tetragonal iron(II) sulfide, pH: 0
functional: a Pourbaix diagram
maximum aqueous decomposition free energy ΔG_pbx between −0.2 and 0.2 V at pH 0: 0.38 eV/atom
worst-case fractional loss of atoms except O and H by dissolution or volatilisation at pH 0 for potentials from −0.2 to 0.2 V: 100 %
Pilling–Bedworth ratio for the O-containing solids formed at the material's least stable point from −0.2 to 0.2 V at pH 0: 0.00
maximum Pourbaix decomposition energy per Fe atom at pH 0 from −0.2 to 0.2 V: 0.76 eV